Simulation summary

[rVV10] CuSO3 [C2/m, no. 12], neutral native Cu interstitial, 30-atom simulation cell (remark: doubtful): net spin magnetisation per cell = 0.002 Bohr magnetons, largest local magnetic moment (spin contribution) = 0.422 Bohr magnetons